Simulation summary

Calculations on WMoSTe₃ (space group P3m1, no. 156) (-2.4% biaxial strain parallel to (0001)) with rev-vdW-DF2 yield an energy difference ΔE with respect to the unstrained lattice of 16.22 meV/atom and a ⟨σ∥⟩ (tension positive) of -4.735 GPa.